Computed values

Crystal	Space group	System	Method	Remark	Result
adsorbate-free In2O3(111) in the bixbyite structure	-	surface O atom (bonded to 3 In, and to Si of the adsorbate; 0.2 Å above the adsorbate-free surface's top heavy atom) beside reacted SiMe3Cl (split into C3H9Si (on O) and Cl (on In)), adsorbate coverage of 0.56 per nm²	HSE06 ΔSCF on r2SCAN+rVV10 geometries	its lab check passed, but had no case like this; other products may be lower	BE(O 1s) relative to E_vac of the surface prior to adsorption (single-line experimental calibration) 535.84 eV; binding energy offset of the oxygen 1s photoemission peak from the substrate's own peak 0.94 eV
dissociation step *CCHCHC(CC)CC → *CCHCHCCC + *C2 on the (10-11) facet of Ru	-	-	optB88-vdW//rev-vdW-DF2	not checked against measurements	ΔE_rxn (species adsorbed separately) -0.30 eV
amorphous In-Ga-Zn oxide (In:Ga:Zn = 1:1:2)	-	O atom (of a hydroxyl; neighbours Ga at 1.87 Å (which has 4 O), Zn at 1.93 Å (4 O); H at 1.012 Å; 1.01 Å from the defect) at interstitial H (charge +1; as a hydroxyl; nearest metals Zn at 2.3 Å, Ga at 2.4 Å, Ga at 2.7 Å, Zn at 2.9 Å and Zn at 3.1 Å)	LAK ΔSCF on r2SCAN geometries	a learned potential made the glass; includes a lasting rearrangement of the glass; without the cell's charged background, about 0.2 eV higher per unit of positive charge	XPS chemical shift ΔEb of the O 1s level relative to its mean in the defect-free film 1.58 eV
polar o-phase (Pca21) Hf0.5Zr0.5O2 (111) film with 5 layers of metal ions and vacuum on both sides	-	1×2 slab, polar along c, layer-by-layer Hf/Zr ordering, each 91 Å² cell carrying 3 added F⁻ on its positive face and 3 F in place of O on its negative face	r2SCAN+rVV10	not checked against measurements	average bond length of 4-fold coordinated O at the positive polar surface 2.18 Å; average net atomic charge (Bader) of oxygen with 4 cation neighbors at the polarization's positive face -1.34 e
gaseous Al(Me-amd)(C2H5)2	-	10 Pa in 100 Pa of N2, Me-amd: N,N'-dimethylacetamidinate	unimolecular rate theory on CCSD(T)//PBE0-D3(BJ)	the same calculation in ωB97M-V missed its lab check on main-group rates	log10 of the total unimolecular decomposition rate constant in s⁻¹ at 100 °C, one-step channels -16.5; log10 of the total unimolecular decomposition rate constant in s⁻¹ at 200 °C, one-step channels -10.2; log10 of the total unimolecular decomposition rate constant in s⁻¹ at 300 °C, one-step channels -6.1; log10 of the total unimolecular decomposition rate constant in s⁻¹ at 400 °C, one-step channels -3.2; onset temperature of one-step unimolecular decomposition, criterion k_tot = 0.01 s⁻¹ 450 °C
CCCC* -> CCC* + C* at the Si-terminated tetragonal MoSi2 (112) surface	-	-	RPBE//rev-vdW-DF2	-	forward activation barrier from the adsorbed reactant 1.71 eV
surface reaction CH2NC(CH3)NCH_ads → CHNC(CH3)NCH_ads + H_ads on CoAl(110), Al/Co termination	-	-	harmonic transition-state theory on r2SCAN+rVV10//rev-vdW-DF2	the same calculation in rev-vdW-DF2 missed its lab check on barriers; the slab's lower magnetic state isn't used	log10 k_fwd (s⁻¹) at 200 °C 12.2; log10 k_fwd (s⁻¹) at 300 °C 12.4; log10 k_fwd (s⁻¹) at 400 °C 12.5; log10 of the reverse reaction rate per site in s⁻¹ at unit coverages and 300 °C 7.1
an isolated pair of neutral Tc and Hg atoms	-	lowest electronic state found, relative to the separate atoms	scalar-relativistic LDA	not checked against measurements	interatomic potential energy U(r) at r = 0.9 Å 436.9 eV; interatomic potential energy U(r) at r = 1 Å 270.0 eV; interatomic potential energy U(r) at r = 1.1 Å 170.9 eV; interatomic potential energy U(r) at r = 1.2 Å 110.4 eV; interatomic potential energy U(r) at r = 1.3 Å 72.30 eV; interatomic potential energy U(r) at r = 1.4 Å 47.81 eV
vacant O site in amorphous Ga–Zn oxide (Ga:Zn = 1:1)	-	162-atom model no. 6, EF = E_CBM, chemical potential from ½O2	HSE06	a learned potential made the glass; not checked against measurements	ΔEf(min) + ΔEm(long-range) for charge state +2 5.08 eV
zirconium disilicide	Cmcm	substitutional chlorine impurity at the silicon site, Si (4c), 1NN: Si, 2.39 Å	r2SCAN	not checked against measurements	relative formation energy of Cl (most stable site = 0) under extreme Zr-rich conditions, at which a native defect forms at no energy cost 0.13 eV; relative formation energy of Cl (most stable site = 0) under extreme Si-rich conditions, at which a native defect forms at no energy cost 0.13 eV; formation energy relative to the most stable Cl site, at the midpoint of the chemical potential range 0.13 eV
aqueous cleavage of the Si-Si bond of Si(SiH3)(NH2)(OH)-SiH3 (a cluster model of silicon with nitrogen) by water	-	model with 3 extra explicit waters, reacting associatively in pure water	ωB97M-V/C-PCM//B3LYP-D4	this method missed its lab check	G(reactant complex) − G(separated reactants) at 25 °C 17.0 kJ mol⁻¹; Gibbs activation energy ΔG‡ of TS1 measured from the separate reactants (2 H transfers with formation of the Si-O bond, 25 °C) 77.3 kJ mol⁻¹; free energy of the adduct intermediate relative to the isolated reactants at 25 °C 7.0 kJ mol⁻¹; free-energy change at 25 °C on going from the separated reactants to the second transition state (in which Si–Si breaks and H is transferred) 49.7 kJ mol⁻¹; relative Gibbs energy of the post-reaction complex (25 °C, separated reactants as zero) -106.0 kJ mol⁻¹
the aqueous cleavage of the Si-C bond of SiF3-CH(SiH3)2 (a cluster model of SiC or SiCO) by water	-	3 further explicit waters, in pure water, associative path	LC-ωPBE-D3(BJ)/SMD//B3LYP-D4	this method missed its lab check	G(reactant complex) − G(separated reactants) at 25 °C 21.1 kJ mol⁻¹; Gibbs energy of the first transition state relative to the separated reactants (2 Si-O bonds form, 25 °C) 69.2 kJ/mol; free energy of the adduct intermediate relative to the isolated reactants at 25 °C 38.0 kJ mol⁻¹; G(TS2) − ΣG(isolated reactants) for Si–C bond breaking with H transfer at 25 °C 144.2 kJ mol⁻¹; relative Gibbs energy of the post-reaction complex (25 °C, separated reactants as zero) -51.8 kJ mol⁻¹